DFT results

r2SCAN ΔSCF on r2SCAN+rVV10 geometries gives a surface Cu atom (bonded to 9 Cu, and to La of the adsorbate; level with the adsorbate-free surface's top heavy atom) beside intact adsorbed LaCp3 on clean Cu(111) (coverage 1.14 per nm²) (remark: its lab check passed, but had no case like this; at best metastable, as a reacted form is lower) a core-level Cu 2p3/2 binding energy (from the Fermi level, calibrated to one measured line) of 932.72 eV, a core-level Cu 2p3/2 binding-energy shift (relative to the substrate's own line) of -0.09 eV, an initial-state part of the Cu 2p3/2 shift (relative to the substrate's own line) of -0.13 eV and a final-state (screening) part of the Cu 2p3/2 shift (relative to the substrate's own line) of 0.04 eV.